DFT results

orthorhombic Cu1 O4 Y2 (No. 64), Zr<sub>Y</sub> center, 1-in-8 replacement by MACE-MPA-0 (machine-learned potential) -> ΔE<sub>sub</sub> -0.66 eV
rhombohedral Co3 Cu5 (11-20) surface (No. 166), film thickness 4.9 Å by DFT (r2SCAN) -> E<sub>surf</sub> 2.10 J/m²
tetragonal Pb3 Se4 Sn1 (No. 123) by DFT-PBEsol -> atomic volume 27.9 Å^3/atom
orthorhombic N5 Nb7 Ta1 (No. 38), neutral Va<sub>N</sub> center (next to 6 Nb), 26-site supercell, all Δμ = 0 relative to the elemental phases by DFT (r2SCAN) -> defect formation energy 2.68 eV
trigonal Cd2 S3 Te3 Zn4 (No. 156), In<sub>Cd</sub> center (next to 3 S and 1 Te), 1-in-8 replacement by HISS -> calculated largest gap near E<sub>F</sub> 0.661 eV, calculated occupied-unoccupied gap 0.000 eV
Pt4Pd3Sb (I4/mmm), (100) surface, 6.0 Å film by DFT (r2SCAN) -> work function Φ 5.12 eV
IrZnIn2 (P63/mmc) by MACE-MPA-0 (machine-learned potential) (remark: without LO-TO splitting) -> ω<sub>max</sub>(Γ) 185 cm-1
InGaAl4Sb2As4 (Cm) by hybrid DFT (HSE06) -> atomic volume 25.8 Å^3/atom
monoclinic As2 Ga4 P1 Sb1 (No. 6), Se<sub>As</sub> center (site 1 of 2), 1-in-8 replacement by BEEF-vdW (remark: doubtful: the k-mesh, or the interpolation on it, may be too coarse) -> ΔE<sub>sub</sub> -0.12 eV
monoclinic Mg1 O8 Sn3 Zn1 (No. 8) by hybrid DFT (HSE06) -> calculated largest gap near E<sub>F</sub> 3.699 eV, calculated occupied-unoccupied gap 3.699 eV
orthorhombic As1 Ga3 N1 P1 (No. 44) by MGGAC -> electron band mass 0.12 m_0
L21 GdPd<sub>2</sub>In, Hf<sub>Gd</sub> center, 1-in-8 replacement by PBEsol+DMFT -> maximum long-time d-shell magnetic moment in the paramagnetic phase 0.014 μB, largest instantaneous d-shell magnetic moment 0.743 μB
Ir2AuSi2 (I4/mmm), (101) surface, 10.4 Å film by HISS+SOC (remark: doubtful: it includes the strain energy of another functional's geometry) -> E<sub>surf</sub> 2.26 J/m²
orthorhombic Mo3 Ta3 W2 (No. 71) by DFT (r2SCAN) -> formation energy -0.18 eV atom⁻¹
orthorhombic La2 Ni1 Sn4 (010) surface (No. 38), film thickness 6.8 Å by hybrid DFT (HSE06) (remark: doubtful: it includes the strain energy of another functional's geometry) -> E<sub>surf</sub> 1.15 J/m²
monoclinic Al5 Cu7 Ti1 (No. 5) by DFT-PBEsol -> electronic DOS in a window of about ±0.4 eV centered on the Fermi energy 0.372 states/eV per atom
chalcopyrite CGSe (110) surface, film thickness 7.9 Å by HSEsol -> ionisation energy 5.94 eV
monoclinic Pd1 Pt5 S6 Te6 (No. 8) by HSE06+D3(BJ) -> calculated electronic band gap 0.00 eV
cubic Ca1 Pd7 (No. 225), neutral Va<sub>Ca</sub> center, Pd-rich limit, 32-atom supercell by hybrid DFT (HSE06) (remark: doubtful: it includes the strain energy of another functional's geometry) -> defect formation energy 0.79 eV
Zr4NbZn5 (P4/mmm), neutral Zn vacancy (site 2 of 3), 40-atom cell by hybrid DFT (HSE06) -> electronic DOS in a window of about ±0.4 eV centered on the Fermi energy 0.383 states/eV per atom
MoFe2Pt3 (P4/mmm), (101) surface, 10.5 Å film by DFT (r2SCAN) -> mean NN distance 2.588 Å, slab thickness between the outermost nuclei 9.653 Å, minimum distance between any two atoms 2.444 Å
hexagonal B6 Cr1 V2 (No. 191) by DFT-PBEsol -> K<sub>0</sub> 278 GPa
monoclinic Al4 As2 Ga1 P3 (No. 8) by DFT-PBEsol -> formation energy -0.49 eV atom⁻¹
monoclinic Al6 Cu1 Ni3 Pt2 (No. 8), Au<sub>Pt</sub> center (next to 8 Al, 1 Cu, 4 Ni and 1 Pt), 1-in-6 replacement by hybrid DFT (HSE06) -> electronic DOS in a window of about ±0.4 eV centered on the Fermi energy 0.208 states/eV per atom